First-principles data

formula; space group; system; theory; remark; result
scandium arsenate (ScAsO4); No. 60; -; r2SCAN; doubtful: two programs disagree under PBEsol; CBM effective mass 1.90 m₀
Zn2GeSiP4; No. 121; -; r2SCAN; -; CBM effective mass 0.20 m₀
RbK2ReO4; No. 82; at a pressure of 15 GPa; G0W0+BSE; -; "lowest direct exciton binding energy 2.413 eV; lowest dipole-allowed exciton energy 3.534 eV"
Nb2WB6; No. 166; -; rMS-RPBEl; -; N(E) within ~0.2 eV of E_F 0.403 states/eV per atom
Ti2Nb2CN3; Imm2; -; HSE06; doubtful: it includes the strain energy of another functional's geometry; formation enthalpy -1.3 eV per atom
Sc2MoAl2Ga; No. 12; -; HSE06; -; bulk modulus K 116 GPa
ErZnAsO; R-3m; -; HSE06; doubtful: the result may owe much to the strain of another method's geometry; theoretical VBM–CBM gap 0.3 eV
Ag2ZnSnS4; I-42m; +1.5% biaxial strain in the (001) plane, other dimensions held; WC; doubtful: the gap is so narrow that the bands may be crossed or inverted; theoretical VBM–CBM gap 0.1 eV
Sr2BiO2; No. 139; -; r2SCAN; -; "ρ 5.858 g/cm³; average nearest-neighbor distance ⟨d_NN⟩ 2.668 Å; unit-cell parameter a 4.430 Å; unit-cell edge length c 12.02 Å; O-site bond length averaged over the 4 nearest neighbours 2.402 Å"
MgY3N; Pm-3m; on the lattice of MgSc3N; LDA; -; N(E) within ~0.2 eV of E_F 0.743 states/eV per atom
hexagonal actinium oxide; -; at a pressure of 8 GPa; HSE06+BSE; -; n_BSE(589 nm) 2.216
MgAl2GeO6; No. 146; fixed MgAl2SnO6 cell; DD-r²SCANH+SOC; -; theoretical lowest direct bandgap 7.303 eV
SrCdAsI; R-3m; on the lattice of SrZnAsI; r²SCAN+D3(BJ); -; "average nearest-neighbor distance ⟨d_NN⟩ 2.900 Å; Cd-site bond length averaged over the 4 nearest neighbours 2.697 Å"
TiVGe; No. 59; -; HSE06; -; N(E) within ~0.2 eV of E_F 0.405 states/eV per atom
HfZr4Cu; P4/mmm; -; BLYP; -; N(E) within ~0.4 eV of E_F 1.169 states/eV per atom
BaLuPd2P2; P-3m1; on the lattice of BaLaPd2P2; r2SCAN; -; room-temperature resistivity 27 uOhm cm
calcium indate (CaIn2O4); No. 227; -; PBEsol; -; "min. optical phonon freq. at Γ (imag. as negative) 90.26 cm⁻¹; average high-frequency dielectric constant 4.074; orientation-averaged phonon thermal conductivity at room temperature 13.85 W/m·K; isotopically pure lattice thermal conductivity κ_pure at room temperature, averaged over x, y and z 13.88 W/m·K; directionally averaged long-wavelength refractive index 2.018; extraordinary minus ordinary refractive index 0.000"
Sc4ZrRh; P4/mmm; -; HISS; -; theoretical VBM–CBM gap 0.0 eV
FrRbTiCl6; No. 216; fixed FrCsTiCl6 cell; PBEsol; -; "min. optical phonon freq. at Γ (imag. as negative) 34.89 cm⁻¹; average high-frequency dielectric constant 3.209; directionally averaged long-wavelength refractive index 1.791; extraordinary minus ordinary refractive index 0.000"
Mg2Y2CuAu3; No. 107; -; r2SCAN; -; min. optical phonon freq. at Γ (imag. as negative) 39.36 cm⁻¹
HfMo3C4; No. 65; fixed HfTa3C4 cell; HSE06; -; theoretical VBM–CBM gap 0.0 eV
magnesium hexafluorosilicate (MgSiF6); No. 148; -; AM05; -; min. optical phonon freq. at Γ (imag. as negative) 59.27 cm⁻¹
K2MgGeO4; No. 82; -; r²SCAN+D3(BJ)-ATM; -; "average high-frequency dielectric constant 2.671; directionally averaged long-wavelength refractive index 1.634; extraordinary minus ordinary refractive index -0.012"
Ta2WSiC4; No. 156; biaxially strained by -1.6% in the (0001) plane; PBEsol; -; volume 12 A^3/atom